First-principles data

optB86b-vdW predicts that R-type (parallel) bilayer GaSe sliding from the AbbA BccB state to the AbbA CaaC state (1 GPa out-of-plane compression, bottom-to-top site notation, anions capitalized) (remark: not checked against measurements; sensitive to the choice of valence shells) has a Frenkel-Kontorova shear soliton energy of 0.841 eV/nm, a tensile domain wall energy γDW from the Frenkel-Kontorova model of 1.353 eV/nm and a tensile domain wall width (Frenkel-Kontorova model) of 5.33 nm.

DFT-LDA gives parallel bilayer WSi₂N₄ sliding AbBcBbA BcCaCcB → AbBcBbA CaAbAaC (sites lettered from the bottom, anions in capitals) (-2% equibiaxial strain, bottom-up stacking notation, uppercase anions) (remark: not checked against measurements) a Frenkel-Kontorova shear soliton energy of 1.378 eV/nm, a tensile domain wall energy γDW from the Frenkel-Kontorova model of 2.365 eV/nm and a tensile domain wall width (Frenkel-Kontorova model) of 15.21 nm.

rev-vdW-DF2 predicts that an antiparallel bilayer of CdI₂-structured CaBr₂ translating from AbC AcB to AbC BaC stacking (anion positions in capital letters, lowest atomic plane first) (remark: not checked against measurements; sensitive to the choice of valence shells) has a Frenkel-Kontorova shear soliton energy of 0.383 eV/nm, a tensile domain wall energy γDW from the Frenkel-Kontorova model of 0.601 eV/nm and a tensile domain wall width (Frenkel-Kontorova model) of 4.77 nm.

rev-vdW-DF2 gives a bilayer of MoSiGeN4 (N-Ge-N-Mo-N-Si-N from the bottom) on MoSiGeN4 (N-Si-N-Mo-N-Ge-N from the bottom) sliding from AbBcBbA BcCaCcB to AbBcBbA CaAbAaC stacking (anion positions in capital letters, lowest atomic plane first) (remark: not checked against measurements) a Frenkel-Kontorova shear soliton energy of 1.469 eV/nm, a tensile domain wall energy γDW from the Frenkel-Kontorova model of 2.479 eV/nm and a tensile domain wall width (Frenkel-Kontorova model) of 11.81 nm.

r²SCAN+rVV10 predicts that a bilayer of WSSe (Se-W-S from the bottom) on WSSe (S-W-Se from the bottom) sliding from AbA BcB to AbA CaC stacking (-2% equibiaxial strain, bottom-up stacking notation, uppercase anions) (remark: not checked against measurements) has a Frenkel-Kontorova shear soliton energy of 0.914 eV/nm, a tensile domain wall energy γDW from the Frenkel-Kontorova model of 1.444 eV/nm and a tensile domain wall width (Frenkel-Kontorova model) of 8.14 nm.

r²SCAN+rVV10 gives a bilayer of GaSe-type GaInS2 (S-In-Ga-S from the bottom) on GaSe-type GaInS2 (S-Ga-In-S from the bottom) sliding from AbbA BccB to AbbA CaaC stacking (sites lettered from the bottom, anions in capitals) (remark: not checked against measurements) a Frenkel-Kontorova shear soliton energy of 0.653 eV/nm, a tensile domain wall energy γDW from the Frenkel-Kontorova model of 1.093 eV/nm and a tensile domain wall width (Frenkel-Kontorova model) of 6.80 nm.

r²SCAN+rVV10 gives a parallel bilayer of GaS sliding from AbbA BccB to AbbA CaaC stacking (at +2% biaxial strain, sites lettered from the bottom, anions in capitals) (remark: not checked against measurements) a Frenkel-Kontorova shear soliton energy of 0.730 eV/nm, a tensile domain wall energy γDW from the Frenkel-Kontorova model of 1.163 eV/nm and a tensile domain wall width (Frenkel-Kontorova model) of 6.71 nm.

r²SCAN+rVV10 gives parallel bilayer MoSi₂N₄ sliding AbBcBbA BcCaCcB → AbBcBbA CaAbAaC (sites lettered from the bottom, anions in capitals) (1 GPa out-of-plane compression, bottom-to-top site notation, anions capitalized) (remark: not checked against measurements) a Frenkel-Kontorova shear soliton energy of 1.856 eV/nm, a tensile domain wall energy γDW from the Frenkel-Kontorova model of 3.113 eV/nm and a tensile domain wall width (Frenkel-Kontorova model) of 10.66 nm.

rev-vdW-DF2 predicts that Al₂Te₃ bilayer of the α-In₂Se₃ type, fourfold side down over fourfold side up, going from AcBbA BcCaB to AcBbA CaAbC stacking by sliding (anion positions in capital letters, lowest atomic plane first) (remark: not checked against measurements; sensitive to the choice of valence shells) has a Frenkel-Kontorova shear soliton energy of 0.698 eV/nm, a tensile domain wall energy γDW from the Frenkel-Kontorova model of 1.219 eV/nm and a tensile domain wall width (Frenkel-Kontorova model) of 7.06 nm.